Simulation summary

* La2NiIr (space group Amm2): r²SCAN reflectance (450 nm) 55 %, reflectance (550 nm) 59 %, reflectance (633 nm) 58 %, reflectance (650 nm) 58 %
* NaPd6Si4 (space group P-6m2): r²SCAN reflectance (450 nm) 51 %, reflectance (550 nm) 46 %, reflectance (633 nm) 51 %, reflectance (650 nm) 54 %
* Pd5AlP (space group P4/mmm): r²SCAN reflectance (450 nm) 62 %, reflectance (550 nm) 65 %, reflectance (633 nm) 62 %, reflectance (650 nm) 62 %
* Y2CoRh (space group P4/mmm, no. 123): r²SCAN reflectance (450 nm) 48 %, reflectance (550 nm) 51 %, reflectance (633 nm) 57 %, reflectance (650 nm) 57 %
* HfPd6Pt (space group P4/mmm, no. 123): r²SCAN reflectance (450 nm) 59 %, reflectance (550 nm) 59 %, reflectance (633 nm) 55 %, reflectance (650 nm) 54 %
* LaSc2Ag2Sn2 (space group R-3m): r²SCAN reflectance (450 nm) 47 %, reflectance (550 nm) 49 %, reflectance (633 nm) 50 %, reflectance (650 nm) 49 %
* Sr3Ni2Ga3 (space group Cmcm, no. 63): r²SCAN reflectance (450 nm) 48 %, reflectance (550 nm) 56 %, reflectance (633 nm) 57 %, reflectance (650 nm) 57 %
* CaMgAg2 (space group R-3m, no. 166): r²SCAN reflectance (450 nm) 72 %, reflectance (550 nm) 82 %, reflectance (633 nm) 80 %, reflectance (650 nm) 79 %
* AgAu5Zn8 (space group I-4, no. 82): r²SCAN reflectance (450 nm) 77 %, reflectance (550 nm) 75 %, reflectance (633 nm) 74 %, reflectance (650 nm) 75 %
* Ca3Pd (space group Cmcm): r²SCAN reflectance (450 nm) 51 %, reflectance (550 nm) 67 %, reflectance (633 nm) 71 %, reflectance (650 nm) 72 %
* Sc2PdCuGa4 (space group Amm2, no. 38): r²SCAN reflectance (450 nm) 51 %, reflectance (550 nm) 54 %, reflectance (633 nm) 56 %, reflectance (650 nm) 56 %
* SrMg2CoGa (space group P4/mmm, no. 123): r²SCAN reflectance (450 nm) 51 %, reflectance (550 nm) 44 %, reflectance (633 nm) 51 %, reflectance (650 nm) 51 %
* Cs2AgAu (space group Amm2, no. 38): r²SCAN reflectance (450 nm) 33 %, reflectance (550 nm) 32 %, reflectance (633 nm) 31 %, reflectance (650 nm) 30 %
* Nb2PdSe2S4 (space group C2/m, no. 12): r2SCAN+rVV10 reflectance (450 nm) 37 %, reflectance (550 nm) 35 %, reflectance (633 nm) 35 %, reflectance (650 nm) 35 %
* La2Sc4Sn3O2 (space group I4/mmm): r²SCAN reflectance (450 nm) 37 %, reflectance (550 nm) 41 %, reflectance (633 nm) 43 %, reflectance (650 nm) 43 %
* Zr2TiPd (space group P4/mmm, no. 123): r²SCAN reflectance (450 nm) 47 %, reflectance (550 nm) 60 %, reflectance (633 nm) 62 %, reflectance (650 nm) 62 %
* Ag5BrCl5 (space group C2/m, no. 12): r²SCAN reflectance (450 nm) 10 %, reflectance (550 nm) 7 %, reflectance (633 nm) 5 %, reflectance (650 nm) 4 %
* Y2Au (space group Pnma, no. 62): r²SCAN reflectance (450 nm) 42 %, reflectance (550 nm) 51 %, reflectance (633 nm) 53 %, reflectance (650 nm) 53 %
* ZnGa3Al (space group P-1, no. 2): r²SCAN reflectance (450 nm) 87 %, reflectance (550 nm) 85 %, reflectance (633 nm) 83 %, reflectance (650 nm) 83 %
* FeAu3 (space group P4/mmm, no. 123): r²SCAN reflectance (450 nm) 50 %, reflectance (550 nm) 68 %, reflectance (633 nm) 72 %, reflectance (650 nm) 71 %
* LaCu9Si4 (space group I4/mcm, no. 140): r²SCAN reflectance (450 nm) 55 %, reflectance (550 nm) 58 %, reflectance (633 nm) 59 %, reflectance (650 nm) 59 %
* CaCu4Ga (space group P-6m2, no. 187): r²SCAN reflectance (450 nm) 53 %, reflectance (550 nm) 62 %, reflectance (633 nm) 73 %, reflectance (650 nm) 76 %
* Ba4SbP (space group P4/mmm, no. 123): r2SCAN+rVV10 reflectance (450 nm) 32 %, reflectance (550 nm) 26 %, reflectance (633 nm) 24 %, reflectance (650 nm) 24 %
* TiNi3Al2 (space group P4/mmm, no. 123): r²SCAN reflectance (450 nm) 44 %, reflectance (550 nm) 42 %, reflectance (633 nm) 36 %, reflectance (650 nm) 37 %